First-principles data

According to DFT-LDA, BaTiIrGa [F4̄3m, cubic] has a heat of formation of 0.1 eV atom⁻¹.
At the r2SCAN meta-GGA level, AuP₂ [P2₁/c, monoclinic] shows a heat of formation of -0.1 eV atom⁻¹.
According to DFT (PBEsol), SrCdSn₂O₆ [R3, rhombohedral] has a heat of formation of -1.9 eV atom⁻¹.
At the LAK level, AlB₄N₃P₂ [R3m, rhombohedral] (remark: doubtful: it includes the strain energy of another functional's geometry) shows a heat of formation of -0.6 eV atom⁻¹.
At the WC level, CaMgLaAg [F-43m] (remark: doubtful: it includes the strain energy of another functional's geometry) shows a heat of formation of -0.2 eV atom⁻¹.
At the SevenNet-l3i5 (machine-learned potential) level, La₄SnGe₃ [Cm, monoclinic] shows a heat of formation of -0.8 eV atom⁻¹.
At the MACE-MPA-0 (machine-learned potential) level, ScGa₃Al₂ [P3̄m1, trigonal] (remark: doubtful: it relaxed to a cell whose proportions differ from the given one's by over 8%) shows a heat of formation of -0.2 eV atom⁻¹.
At the r2SCAN+SOC level, La3In2Ga [P-3m1] shows a heat of formation of -0.6 eV atom⁻¹.
At the mBEEF level, FrTl2NbSe2S2 [Fmm2] shows a heat of formation of -0.9 eV atom⁻¹.
According to PET-OMAD-S (machine-learned potential), Cu₂HfP₂ [P3̄m1, trigonal] has a heat of formation of -0.7 eV atom⁻¹.
At the vdW-DF2 level, In2PdNi [P4/mmm] shows a heat of formation of -0.1 eV atom⁻¹.
At the DFT-LDA level, bismuth telluride (Bi₂Te₃) [I4₁md, tetragonal] (remark: doubtful: it includes the strain energy of another functional's geometry) shows a heat of formation of 0.1 eV atom⁻¹. Measurements on Bi2Te3 (R-3m) find a formation enthalpy of -77.4 kJ/mol, or -0.16 eV/atom (298 K).
According to SevenNet-0 (machine-learned potential), iron digermanide (FeGe₂) [P4₂/mnm, tetragonal] has a heat of formation of 0.0 eV atom⁻¹.
According to MACE-MPA-0 (machine-learned potential), TaAgNiCu [I4̄m2, tetragonal] has a heat of formation of 0.2 eV atom⁻¹.
According to r2SCAN+SOC, Ti₄AuInN₂ [P6̄m2, hexagonal] (remark: doubtful: it includes the strain energy of another functional's geometry) has a heat of formation of -1.2 eV atom⁻¹.
According to SevenNet-0+D3(BJ) (machine-learned potential), Pb₂Sb₂O₄IBr [Pm, monoclinic] (remark: doubtful: it relaxed to a cell whose proportions differ from the given one's by over 8%) has a heat of formation of -1.3 eV atom⁻¹.
At the LDA+SOC level, ZrTi₂B₂ [I4/mmm, tetragonal] (remark: doubtful: it includes the strain energy of another functional's geometry) shows a heat of formation of -0.6 eV atom⁻¹.
According to HSE06 hybrid DFT, Sc₃Pd₂Zn₃ [P6̄2m, hexagonal] has a heat of formation of -0.7 eV atom⁻¹.
According to HSE06+D3(BJ), TiPt2S3Se3 [P3m1] (remark: doubtful: it includes the strain energy of another functional's geometry) has a heat of formation of -0.8 eV atom⁻¹.
At the DFT-LDA level, In₄PSb₃ [R3m, rhombohedral] shows a heat of formation of -0.1 eV atom⁻¹.
At the DFT (PBEsol) level, YZr₃ [P4/mmm, tetragonal] shows a heat of formation of 0.1 eV atom⁻¹.
At the r2SCAN+D3(BJ) level, Cs₃H₂F [Immm, orthorhombic] shows a heat of formation of -1.2 eV atom⁻¹.
According to TM, MgLaZn₂In [I4̄m2, tetragonal] (remark: doubtful: the cell isn't fully relaxed) has a heat of formation of -0.4 eV atom⁻¹.
At the r2SCAN+D3(BJ) level, SrPt₂Zn₃ [P6/mmm, hexagonal] shows a heat of formation of -0.6 eV atom⁻¹.